Within r2SCAN+rVV10, iridium sesquisulfide (Pbcn) is found to have a magnetic moment of 0.00 μ_B/atom. Within r²SCAN, Cs3PO4 (I-42m) is found to have a magnetic moment of 0.00 μ_B/atom. Within r²SCAN, KCuMnO3 (C2/c) is found to have a magnetic moment of 0.00 μ_B/atom. Within r2SCAN+U, NiVCl6 (R-3) is found to have a magnetic moment of 0.00 μ_B/atom. Within HSEsol, LiBiSe2 (R-3m) is found to have a magnetic moment of 0.00 μ_B/atom. Within r2SCAN+rVV10, RbTlGeTe$_{4}$ (I$\bar{4}$) is found to have a magnetic moment of 0.00 μ_B/atom. Within r2SCAN+U, Sr7Mn3F20 (R-3m) is found to have a magnetic moment of 0.00 μ_B/atom. Li$_{3}$Sc$_{3}$Nb$_{2}$C$_{4}$ (P$\bar{3}$m1) was studied in r²SCAN, where its magnetic moment equals 0.07 μ_B/atom.